DFT results

MoP [P-6m2] by MS2 => density of states N(E) averaged over approximately E_F ± 0.2 eV 0.396 states/eV per atom, average band velocity magnitude at E_F 6.094 10⁵ m/s
Ni2GeSb [P-6m2, No. 187] by TM (remark: doubtful) => density of states N(E) averaged over approximately E_F ± 0.2 eV 0.487 states/eV per atom
ZrPtNiZn [I-4m2, No. 119] by r2SCAN => density of states N(E) averaged over approximately E_F ± 0.2 eV 0.596 states/eV per atom, average band velocity magnitude at E_F 4.802 10⁵ m/s
SrMgAgAl2 [Imm2] by HISS => density of states N(E) averaged over approximately E_F ± 0.2 eV 0.396 states/eV per atom
Al4N3P [P3m1, No. 156], at 3 GPa by r2SCAN+rVV10 => density of states N(E) averaged over approximately E_F ± 0.2 eV 0.036 states/eV per atom
NbCuRhAl [P4mm, No. 99] by LAK => density of states N(E) averaged over approximately E_F ± 0.2 eV 0.577 states/eV per atom, average band velocity magnitude at E_F 4.214 10⁵ m/s
Y2PtAu [P4/mmm, No. 123], lattice fixed to that of Ca2PtAu by HSE06 (remark: doubtful) => density of states N(E) averaged over approximately E_F ± 0.2 eV 0.499 states/eV per atom, average band velocity magnitude at E_F 7.497 10⁵ m/s
EuSi2 [I4/mmm] by HSE12s => density of states N(E) averaged over approximately E_F ± 0.2 eV 0.375 states/eV per atom, electron spin polarization in an energy window around E_F 6.12 %, largest on-site spin moment 6.949 Bohr magnetons
Y3AlN [Pm-3m, No. 221], +1.6% equibiaxial strain in (111) by r2SCAN+rVV10 => density of states N(E) averaged over approximately E_F ± 0.2 eV 0.406 states/eV per atom, total energy per atom referenced to zero strain 7.091 meV per atom, average in-plane normal stress (+ tensile, − compressive) 3.220 GPa
TaAs [P-62m] by LDA => density of states N(E) averaged over approximately E_F ± 0.2 eV 0.453 states/eV per atom
HfTi2Te6 [P-31m, No. 162], -1% equibiaxial strain in (0001) by MS-B86bl => density of states N(E) averaged over approximately E_F ± 0.2 eV 0.415 states/eV per atom
Ti6In2P [P-62m, No. 189] by HSE06 => density of states N(E) averaged over approximately E_F ± 0.2 eV 0.432 states/eV per atom